Calculated properties

Al5P2As3 (space group I-4m2) / RS-DDH / reflectance at 589 nm 24.06 % / index of refraction at 589 nm 2.925 / extinction coefficient at 589 nm 0.000 / index of refraction at 193 nm 2.054 / extinction coefficient at 193 nm 3.034
tetragonal NbCo4Ti5 (space group P4/mmm, No. 123) / DFT-r2SCAN / reflectance at 589 nm 49.84 % / extinction coefficient at 589 nm 2.680 / index of refraction at 193 nm 0.839
hexagonal Ti4AlSn (space group P-6m2, No. 187) / DFT-PBEsol / reflectance at 589 nm 56.19 % / index of refraction at 589 nm 3.303 / extinction coefficient at 589 nm 3.412 / index of refraction at 193 nm 1.864 / extinction coefficient at 193 nm 2.352
orthorhombic SnMgSe2 (space group Pmmn, No. 59) / DFT-HSE06 / reflectance at 589 nm 38.04 % / index of refraction at 589 nm 4.094 / index of refraction at 193 nm 1.745 / extinction coefficient at 193 nm 1.791
cubic Ba2CdSeO6 (space group Fm-3m, No. 225) / QSGW / reflectance at 589 nm 11.47 % / index of refraction at 589 nm 2.024 / extinction coefficient at 589 nm 0.000 / index of refraction at 193 nm 2.085 / extinction coefficient at 193 nm 0.183
rhombohedral Y2Zn17 (space group R-3m, No. 166), -1.2% biaxial strain in the (0001) plane / BEEF-vdW / reflectance at 589 nm 69.55 % / index of refraction at 589 nm 3.872 / extinction coefficient at 589 nm 5.209 / index of refraction at 193 nm 0.349 / extinction coefficient at 193 nm 2.032
Pb2SnO4 (space group I4/mmm), at 3 GPa / DFT-r2SCAN / reflectance at 589 nm 21.07 % / index of refraction at 589 nm 2.697 / extinction coefficient at 589 nm 0.000 / index of refraction at 193 nm 2.144 / extinction coefficient at 193 nm 1.621 [experimental value: Pb2SnO4 (lead-tin yellow type I, P42/mbc) at ambient pressure: refractive index 2.29 (at 589 nm)]
orthorhombic PtCu3 (space group Pmm2, No. 25), -3% uniaxial strain along [010], other dimensions held / TASK / reflectance at 589 nm 61.41 % / index of refraction at 589 nm 2.540 / extinction coefficient at 589 nm 3.714 / index of refraction at 193 nm 1.428 / extinction coefficient at 193 nm 1.673
hexagonal La2PdAs2 (space group P63/mmc, No. 194), at 0.5 GPa / AM05 / reflectance at 589 nm 40.29 % / index of refraction at 589 nm 3.553 / extinction coefficient at 589 nm 1.753 / index of refraction at 193 nm 1.589 / extinction coefficient at 193 nm 2.241
orthorhombic ordered GeSe0.5S1.5 (space group Pmc21, No. 26) / SG4 (remark: doubtful: the result may owe much to the strain of another method's geometry) / reflectance at 589 nm 41.41 % / index of refraction at 589 nm 4.000 / extinction coefficient at 589 nm 1.520
tetragonal Nb7Si (space group I4/mmm, No. 139) / DFT-r2SCAN / reflectance at 589 nm 62.78 % / index of refraction at 589 nm 2.668 / extinction coefficient at 589 nm 3.901 / index of refraction at 193 nm 1.160 / extinction coefficient at 193 nm 2.948
tetragonal Sc2Au (space group I4/mmm, No. 139) / DFT (LDA) / reflectance at 589 nm 53.39 % / index of refraction at 589 nm 1.941 / extinction coefficient at 589 nm 2.830 / index of refraction at 193 nm 1.230 / extinction coefficient at 193 nm 2.474
monoclinic Ag2HgSnS2Se2 (space group C2, No. 5) / DFT (LDA) / reflectance at 589 nm 27.92 % / index of refraction at 589 nm 2.793 / extinction coefficient at 589 nm 1.055 / index of refraction at 193 nm 1.981 / extinction coefficient at 193 nm 1.810
orthorhombic CdPbAs2 (space group Ama2, No. 40) / GAM / reflectance at 589 nm 37.53 % / index of refraction at 589 nm 3.058 / extinction coefficient at 589 nm 1.765 / index of refraction at 193 nm 0.865 / extinction coefficient at 193 nm 1.913
Ti2InGe (space group P4/mmm) / MS1 / reflectance at 589 nm 58.71 % / index of refraction at 589 nm 2.881 / extinction coefficient at 589 nm 3.585 / index of refraction at 193 nm 1.171 / extinction coefficient at 193 nm 2.724
L12 Pt3Sn (space group Pm-3m) / SCAN / reflectance at 589 nm 61.61 % / index of refraction at 589 nm 5.548 / extinction coefficient at 589 nm 3.864 / index of refraction at 193 nm 2.150 / extinction coefficient at 193 nm 1.593
orthorhombic TaP (space group Cmcm, No. 63), +2% biaxial strain in the (001) plane / DFT-r2SCAN / reflectance at 589 nm 47.81 % / index of refraction at 589 nm 3.488 / index of refraction at 193 nm 2.241 / extinction coefficient at 193 nm 2.438
trirutile-type MgBi2O6, +2% biaxial strain in the (001) plane / DFT-PBEsol / reflectance at 589 nm 22.78 % / index of refraction at 589 nm 2.667 / extinction coefficient at 589 nm 0.606 / index of refraction at 193 nm 2.220
HfMn3Ga8 (space group P3m1), at 6 GPa / DFT-PBEsol / reflectance at 589 nm 57.07 % / index of refraction at 589 nm 3.342 / extinction coefficient at 589 nm 3.505 / index of refraction at 193 nm 0.958 / extinction coefficient at 193 nm 2.838
Ta5Mn4Ni (space group P4/mmm), at 16 GPa / DFT-PBEsol / reflectance at 589 nm 60.13 % / index of refraction at 193 nm 1.465
monoclinic HfTa4C3N (space group Cm, No. 8), -0.5% uniaxial strain along [100] / DFT-PBEsol / reflectance at 589 nm 58.75 % / index of refraction at 589 nm 3.236 / extinction coefficient at 589 nm 3.666 / index of refraction at 193 nm 2.199 / extinction coefficient at 193 nm 1.930
trigonal ZnO (space group P3m1, No. 156) / mBJ / reflectance at 589 nm 8.473 % / index of refraction at 589 nm 1.821 / extinction coefficient at 589 nm 0.000 / index of refraction at 193 nm 1.800 / extinction coefficient at 193 nm 0.240 [experimental value: ZnO (hexagonal, P63mc): refractive index 2.02 (anisotropic)]
VNiGe (space group P-6m2), +3% shear strain between [0001] and [1-100] / DFT-r2SCAN / reflectance at 589 nm 47.47 % / index of refraction at 589 nm 3.559 / extinction coefficient at 589 nm 2.513 / index of refraction at 193 nm 1.880 / extinction coefficient at 193 nm 2.154
monoclinic GaBi5 (space group C2/c, No. 15), at 6 GPa / rev-vdW-DF2 / reflectance at 589 nm 78.08 % / index of refraction at 589 nm 2.354 / extinction coefficient at 589 nm 5.631 / index of refraction at 193 nm 0.358 / extinction coefficient at 193 nm 2.202
tetragonal Cd3BeS3Se (space group P4/mmm, No. 123) / SOGGA / reflectance at 589 nm 33.03 % / index of refraction at 589 nm 3.697 / extinction coefficient at 589 nm 0.142 / index of refraction at 193 nm 1.229 / extinction coefficient at 193 nm 1.963
VGe2 (space group P6222) / DFT-r2SCAN / reflectance at 589 nm 53.17 % / index of refraction at 589 nm 4.017 / index of refraction at 193 nm 1.509 / extinction coefficient at 193 nm 3.457
rhombohedral HfPd4Al3 (space group R-3m, No. 166) / DFT-r2SCAN / reflectance at 589 nm 55.07 % / index of refraction at 589 nm 2.659 / extinction coefficient at 589 nm 3.207 / extinction coefficient at 193 nm 1.882
cubic Y4Ge3 (space group I-43d, No. 220), at 1.5 GPa / DFT-PBEsol / reflectance at 589 nm 48.52 % / index of refraction at 589 nm 2.695 / extinction coefficient at 589 nm 2.700 / index of refraction at 193 nm 1.535 / extinction coefficient at 193 nm 2.452
orthorhombic ordered In0.5Al1.5NSb (space group Cmm2, No. 35) / DFT-PBEsol / reflectance at 589 nm 44.18 % / index of refraction at 589 nm 2.859 / extinction coefficient at 589 nm 2.366 / index of refraction at 193 nm 1.167 / extinction coefficient at 193 nm 2.167
tetragonal AgCu (space group P4/mmm, No. 123) / v2-sregTM / reflectance at 589 nm 77.61 % / index of refraction at 589 nm 0.746 / extinction coefficient at 589 nm 3.207 / index of refraction at 193 nm 1.078 / extinction coefficient at 193 nm 1.323
IrB2 (space group Pmmn), at 10 GPa / DFT-PBEsol / reflectance at 589 nm 54.31 % / index of refraction at 589 nm 2.215 / extinction coefficient at 589 nm 3.009 / index of refraction at 193 nm 2.383 / extinction coefficient at 193 nm 1.766
orthorhombic ordered Cd0.5Mg0.5Se (space group Pmmn, No. 59) / rev-vdW-DF2 / reflectance at 589 nm 29.62 % / index of refraction at 589 nm 3.267 / index of refraction at 193 nm 1.918 / extinction coefficient at 193 nm 1.619